Simulation summary

Task: estimate the r2SCAN+D4 result for the neutral point defect Gaᵢ in GaZn₂AuBa in I4mm (25-atom cell).
Answer: near-Fermi-level density of states (DOS, window half-width ≈ 0.4 eV) 0.390 states/eV per atom

Task: estimate the HSE06 hybrid DFT result for the neutral point defect V_Y in AlGaYLa in F4̄3m (32-atom cell).
Answer: near-Fermi-level density of states (DOS, window half-width ≈ 0.4 eV) 0.403 states/eV per atom